DFT results

B-Nb2O5 (C2/c), Rh on Nb's site by r2SCAN (remark: the spin is unsure) => unpaired electrons (charge +2) 2, unpaired electrons (charge +1) 3, unpaired electrons (charge 0) 2, unpaired electrons (charge -1) 1, unpaired electrons (charge -2) 0.0, local moment on the Rh atom (charge +2, in its PAW sphere) 0.91 μB
InAl7N8 (Cm), Sc incorporated on the In sublattice, ordered phase of the alloy by r2SCAN => unpaired electrons (charge +1) 1, unpaired electrons (charge 0) 0.0
hawleyite (cadmium monosulfide), Te incorporated on the S sublattice by r2SCAN => unpaired electrons (charge +1) 1, unpaired electrons (charge 0) 0.0
rhombohedral barium metatitanate, Ta incorporated on the Ti sublattice by r2SCAN => unpaired electrons (charge +1) 0.0, unpaired electrons (charge 0) 1
diamond (carbon), Zn in an interstitial position by r2SCAN (remark: the spin is unsure; a lower state may be missing) => unpaired electrons (charge +2) 0.0, unpaired electrons (charge 0) 0.0, unpaired electrons (charge -1) 1, unpaired electrons (charge -2) 0.0, local moment on the Zn atom (charge -1, in its PAW sphere) 0.02 μB
cubic boron monoarsenide, Ba incorporated on the B sublattice by r2SCAN => unpaired electrons (charge +1) 0.0, unpaired electrons (charge 0) 1, unpaired electrons (charge -1) 0.0, local moment on the Ba atom (charge 0, in its PAW sphere) 0.02 μB
cubic dysprosium sesquioxide, Ru in an interstitial position by r2SCAN (remark: the spin is unsure; a lower state may be missing; 4f moments left out) => unpaired electrons (charge -2) 0.0, local moment on the Ru atom (charge +5, in its PAW sphere) 1.92 μB, local moment on the Ru atom (charge +4, in its PAW sphere) 1.40 μB, local moment on the Ru atom (charge +3, in its PAW sphere) 0.82 μB, local moment on the Ru atom (charge +1, in its PAW sphere) 0.84 μB, local moment on the Ru atom (charge 0, in its PAW sphere) 1.75 μB
Aurivillius-phase strontium bismuth tantalum oxide (Cmc21), Ru incorporated on the Bi sublattice by r2SCAN (remark: the spin is unsure) => unpaired electrons (charge +5) 0.0, unpaired electrons (charge +4) 1, unpaired electrons (charge +2) 3, unpaired electrons (charge +1) 2, unpaired electrons (charge 0) 1, unpaired electrons (charge -1) 0.0
ZnTe (F-43m), Pt on Zn's site by r2SCAN+rVV10 (remark: the spin is unsure) => unpaired electrons (charge -1) 1, unpaired electrons (charge -2) 0.0, local moment on the Pt atom (charge -1, in its PAW sphere) 0.42 μB
Mg3CdTe4 (P-43m), Na incorporated on the Cd sublattice, ordered phase of the alloy by r2SCAN+rVV10 => unpaired electrons (charge 0) 1, unpaired electrons (charge -1) 0.0
InAl3P4 (P-43m), Sn on P's site, an ordered alloy by r2SCAN (remark: the spin is unsure) => unpaired electrons (charge 0) 1, unpaired electrons (charge -1) 0.0, local moment on the Sn atom (charge 0, in its PAW sphere) 0.22 μB
Al2SbAs (P-4m2), Mn on Al's site, an ordered alloy by r2SCAN+rVV10 => unpaired electrons (charge 0) 4, unpaired electrons (charge -1) 5, local moment on the Mn atom (charge 0, in its PAW sphere) 4.09 μB, local moment on the Mn atom (charge -1, in its PAW sphere) 4.25 μB
YAG (Y3Al5O12) (Ia-3d), interstitial B by r2SCAN (remark: the spin is unsure; a lower state may be missing) => unpaired electrons (charge -1) 0.0, unpaired electrons (charge -2) 1, unpaired electrons (charge -3) 0.0
Zn2SnO4 (P4122), B on Sn's site by r2SCAN (remark: the spin is unsure) => unpaired electrons (charge +2) 1, unpaired electrons (charge 0) 1, unpaired electrons (charge -1) 0.0, local moment on the B atom (charge +2, in its PAW sphere) -0.01 μB
Al7BN8 (Cm), Ru incorporated on the Al sublattice, ordered alloy, Wyckoff position 4b, coordinated by 4 N at an average distance of 1.90 Å by r2SCAN (remark: the spin is unsure) => unpaired electrons (charge +3) 2, unpaired electrons (charge +2) 1, unpaired electrons (charge +1) 0.0, unpaired electrons (charge 0) 1, unpaired electrons (charge -1) 2, local moment on the Ru atom (charge +3, in its PAW sphere) 1.12 μB
MgZn7Se8 (F-43m), Bi incorporated on the Zn sublattice, ordered alloy, Wyckoff position 4b, coordinated by 4 Se at an average distance of 2.47 Å by r2SCAN => unpaired electrons (charge +1) 0.0, unpaired electrons (charge 0) 1